Calculated properties

Q: What does DFT (PBEsol) give for O<sub>4</sub>PaY (space group I4<sub>1</sub>/amd, #141) (under biaxial strain of +3% in the (001) plane)?
A: The hole effective mass m<sub>h</sub>* harmonically averaged over directions is 1.094 mₑ, the strain energy E<sub>s</sub> is 29.73 meV/atom and the direction-averaged in-plane stress σ<sub>ip</sub> (positive for tension) is 12.07 GPa.

Task: estimate the DFT (PBEsol) result for Al<sub>3</sub>As<sub>2</sub>InP<sub>2</sub> (space group Pmm2, #25) (under biaxial strain of +1.5% in the (010) plane).
Answer: hole effective mass m<sub>h</sub>* harmonically averaged over directions 0.231 mₑ, strain energy E<sub>s</sub> 4.634 meV/atom and direction-averaged in-plane stress σ<sub>ip</sub> (positive for tension) 2.165 GPa

Task: estimate the DFT-LDA result for Mo<sub>2</sub>S<sub>5</sub>Se<sub>3</sub>W<sub>2</sub> (space group Cm, #8).
Answer: hole effective mass m<sub>h</sub>* harmonically averaged over directions 0.772 mₑ

Task: estimate the LAK result for Ge<sub>2</sub>Si<sub>7</sub>Sn (space group R3m, #160).
Answer: hole effective mass m<sub>h</sub>* harmonically averaged over directions 0.240 mₑ